Simulation summary

When H interstitial inside the layer of free-standing monolayer 2H-WS<sub>2</sub> is calculated with HSE06 (remark: the same atoms are lower as another defect; such values missed their lab check), the (1+/0) level relative to the valence band maximum is 1.58 eV, the (1+/0) level's depth below the conduction band minimum is 0.78 eV and the (+1/0) charge transition level relative to the vacuum level is -4.53 eV.

We ran r2SCAN+rVV10//rev-vdW-DF2 on zirconium monobromide (R-3m) (remark: not checked against measurements) and found that its formation enthalpy (from solid Zr and Br₂ gas) is -1.35 eV atom⁻¹.